DFT results

initially bare cubic TaN(100), then modified (N replaced by O: 7.8 per nm²), recoil ejection of O from the surface, T = 0 K, cell area A = 0.77 nm², E<sub>recoil</sub> = 9.367 eV, outward and ⊥ surface, outermost O bound to 2 substrate Ta atoms, single trajectory
functional: r2SCAN molecular dynamics
E<sub>kin</sub>,⊥ of the O atom at 5.24 fs: 7.49 eV
E<sub>kin</sub>,⊥ of the O atom at 11.57 fs: 4.20 eV
E<sub>kin</sub>,⊥ of the O atom at 20.23 fs: 2.28 eV
E<sub>kin</sub>,⊥ of the O atom at 29.6 fs: 1.38 eV
E<sub>kin</sub>,⊥ of the O atom at 44.1 fs: 0.82 eV
E<sub>kin</sub>,⊥ of the O atom at 60.89 fs: 0.61 eV

fluorinated wurtzite ZnO(0001), with 5.6 bridging F per nm², recoil ejection of O from the surface, PKA: O with 4 O–Zn bonds to the surface, depth from topmost atom: 1.69 Å, E<sub>PKA</sub> = 8.959 eV, direction: outward normal, cell: 1.08 nm², temperature: 0 K, one trajectory
functional: r2SCAN molecular dynamics
E<sub>kin</sub>,⊥ of the O atom at 5.26 fs: 8.28 eV
E<sub>kin</sub>,⊥ of the O atom at 10.82 fs: 7.03 eV
E<sub>kin</sub>,⊥ of the O atom at 15.9 fs: 5.50 eV
E<sub>kin</sub>,⊥ of the O atom at 23.02 fs: 3.36 eV
E<sub>kin</sub>,⊥ of the O atom at 32.09 fs: 1.81 eV
E<sub>kin</sub>,⊥ of the O atom at 43.14 fs: 1.27 eV

fluorinated bixbyite In2O3(111), with 3.4 bridging F per nm², recoil ejection of O from the surface, kick 25° from the outward normal at a random open azimuth to the O atom, which has 3 O-In bonds to the surface and lies 0.63 Å below the highest atom, 1.78 nm² cell at 0 K, one trajectory after a recoil of 7.707 eV
functional: r2SCAN molecular dynamics
E<sub>kin</sub>,⊥ of the O atom at 6.69 fs: 5.49 eV
E<sub>kin</sub>,⊥ of the O atom at 13.16 fs: 3.83 eV
E<sub>kin</sub>,⊥ of the O atom at 21.05 fs: 2.24 eV
E<sub>kin</sub>,⊥ of the O atom at 32.16 fs: 1.30 eV
E<sub>kin</sub>,⊥ of the O atom at 47.5 fs: 0.64 eV
E<sub>kin</sub>,⊥ of the O atom at 67.94 fs: 0.35 eV

bare (-111)-oriented monoclinic ZrO<sub>2</sub> surface, recoil ejection of O from the surface, cell 1.33 nm², 0 K, highest O in the slab (2 O-Zr bonds to the surface) recoiling with 13.18 eV at 25° from the outward normal, azimuth random and open, single trajectory
functional: r2SCAN molecular dynamics
E<sub>kin</sub>,⊥ of the O atom at 5.11 fs: 9.16 eV
E<sub>kin</sub>,⊥ of the O atom at 9.92 fs: 6.69 eV
E<sub>kin</sub>,⊥ of the O atom at 16.31 fs: 4.35 eV
E<sub>kin</sub>,⊥ of the O atom at 23.44 fs: 2.98 eV
E<sub>kin</sub>,⊥ of the O atom at 32.38 fs: 1.96 eV
E<sub>kin</sub>,⊥ of the O atom at 44.7 fs: 1.25 eV